{"formula": "SnGeGaSb3Te8", "sg": "Pm", "case": "+1.2% uniaxial strain along [010]", "xc": "PBE+D3(BJ)", "volume [Å³ per atom]": 29.0}
{"formula": "Nb2LaKO6", "sg": "P4/mmm", "case": "+1.8% [001]/[100] shear strain", "xc": "PBE", "calculated band gap [eV]": 0.00}
{"formula": "Sn4Cu3Au", "sg": "Pmma", "case": "+2% biaxial (001) strain at constant perpendicular cell length", "xc": "r²SCAN", "density of states within about 0.4 eV of the Fermi level [states/eV per atom]": 0.337, "energy relative to the unstrained cell [meV/atom]": 8.668, "mean in-plane stress, positive in tension [GPa]": 3.570}
{"formula": "LaSb", "sg": "Fm-3m", "case": "in the ErSb lattice", "xc": "PBE", "density of states within about 0.2 eV of the Fermi level [states/eV per atom]": 0.174, "mean Fermi velocity [10⁵ m/s]": 5.060}
{"formula": "ordered Sn0.25Si0.75O2", "sg": "Cmmm", "xc": "PET-OMat-S (machine-learned potential)", "remark": "without LO-TO splitting", "top optical phonon [cm⁻¹]": 866}
{"formula": "Ag5Ba", "sg": "P6/mmm", "case": "+1.6% biaxial (0001) strain at constant perpendicular cell length", "xc": "PBEsol", "calculated band gap [eV]": 0.00}
{"formula": "Cs2CdPbBr6", "sg": "P4/mmm", "case": "+3% biaxial strain in the (100) plane", "xc": "PET-MAD-S 1.6 (machine-learned potential)", "volume [Å³ per atom]": 40.0}
{"formula": "InSb3S6", "sg": "R3m", "xc": "PBE+D3(BJ)", "energy of formation [eV per atom]": -0.42}
{"formula": "NbTaLiNaO6", "sg": "C2", "case": "+2% equibiaxial strain in (100)", "xc": "HSE06@PBE", "calculated band gap [eV]": 5.78}
{"formula": "Al2Ga2SbAs3", "sg": "Cm", "case": "+0.75% equibiaxial strain in (010)", "xc": "PBE", "calculated band gap [eV]": 0.39}
{"formula": "NbTaO5", "sg": "P21/m", "xc": "r²SCAN", "calculated band gap [eV]": 2.54}
{"formula": "Hg2CdMgTe4", "sg": "Pmm2", "xc": "PW91", "remark": "doubtful: it includes the strain energy of another functional's geometry", "energy of formation [eV per atom]": -0.40}
{"formula": "CdSnSSe", "case": "sheet, biaxial strain ε_∥ = -0.8%", "xc": "SCAN", "remark": "doubtful", "electron affinity [eV]": 3.56}
{"formula": "ordered Si0.5Ge0.5", "sg": "P3m1", "xc": "LDA", "lattice constant a [Å]": 3.876, "lattice constant c [Å]": 19.21, "density [g/cm³]": 4.014, "mean distance to the nearest neighbour [Å]": 2.374, "shortest distance from Ge to its first shell of neighbours [Å]": 2.376, "longest distance from Ge to its first shell of neighbours [Å]": 2.444}
{"formula": "Al3GaZn2O8", "sg": "Cm", "case": "uniaxial [010] strain of +1%", "xc": "PBEsol", "mean electron mass [electron masses]": 0.30}
{"formula": "HfTi7Si8", "sg": "Fmmm", "xc": "AM05", "remark": "doubtful: it includes the strain energy of another functional's geometry", "energy of formation [eV per atom]": -0.64}
{"formula": "BaSrZr2O6", "sg": "Amm2", "xc": "rigid-ion Morse (force field)", "remark": "doubtful", "volume [Å³ per atom]": 14.6}
{"formula": "RhCuAl4", "sg": "I422", "case": "+1% uniaxial strain along [110]", "xc": "MACE-MPA-0 (machine-learned potential)", "volume [Å³ per atom]": 15.3}
{"formula": "TaLuO4", "sg": "P-4m2", "xc": "MACE-MPA-0+D3(BJ) (machine-learned potential)", "energy of formation [eV per atom]": -3.37}
{"formula": "NiPtIr2Si4", "sg": "Pm", "case": "+2.4% equibiaxial strain in (100)", "xc": "SevenNet-0 (machine-learned potential)", "energy relative to the unstrained cell [meV/atom]": 10.93, "mean in-plane stress, positive in tension [GPa]": 5.040}
{"formula": "ZnWO4", "sg": "P2/c", "case": "+0.75% uniaxial strain along [100]", "xc": "LDA", "energy relative to the unstrained cell [meV/atom]": 0.301, "uniaxial stress, positive in tension [GPa]": 1.179}
{"formula": "MoMgPb2O6", "sg": "I4/m", "xc": "PET-OMat-S (machine-learned potential)", "volume [Å³ per atom]": 13.0}
{"formula": "Al2GaLuO6", "sg": "R3", "xc": "MACE-MPA-0 (machine-learned potential)", "lowest optical phonon at the zone centre (negative if imaginary) [cm⁻¹]": 144.1}
{"formula": "Al4SbPAs2", "sg": "Pm", "case": "uniaxial ε_[001] = +1.5%, ε_⊥ = 0", "xc": "HSE06@PBE", "calculated band gap [eV]": 1.21}
{"formula": "ordered Hf0.5Zr0.5O2", "sg": "Cmmm", "case": "uniaxial [001] strain of +1%", "xc": "LAK", "volume [Å³ per atom]": 12.9}
{"formula": "Hf2Ba2N3F3", "sg": "P-4m2", "xc": "PBEsol", "remark": "doubtful", "hole mass (harmonic mean over directions) [m_e]": 0.978}
{"formula": "WTiCB", "sg": "R3m", "case": "in the TiWCN lattice", "xc": "RPBE", "density of states within about 0.2 eV of the Fermi level [states/eV per atom]": 0.361, "mean Fermi velocity [10⁵ m/s]": 4.631}
{"formula": "ScAlN2", "sg": "P-3m1", "xc": "PBE", "energy of formation [eV per atom]": -1.49}
{"formula": "TiTaRe2", "sg": "Pmmm", "xc": "PBEsol", "longest distance from Ti to its first shell of neighbours [Å]": 2.740}
{"formula": "SnCdCu2O4", "sg": "P-3m1", "case": "pressure: 20 GPa", "xc": "PBEsol", "lattice constant a [Å]": 3.138, "lattice constant c [Å]": 11.56, "density [g/cm³]": 7.109, "mean distance to the nearest neighbour [Å]": 1.843, "shortest distance from Cu to its first shell of neighbours [Å]": 1.713, "longest distance from Cu to its first shell of neighbours [Å]": 1.812}
{"formula": "TaNaSO2", "sg": "P4/mmm", "xc": "LDA", "remark": "doubtful", "mean electronic relative permittivity": 8.926, "long-wavelength refractive index (mean over directions)": 2.988}
{"formula": "Zr2BaPbO6", "sg": "P4/mmm", "case": "uniaxial [100] strain of +1%", "xc": "PBEsol", "energy relative to the unstrained cell [meV/atom]": 1.129, "uniaxial stress, positive in tension [GPa]": 2.682}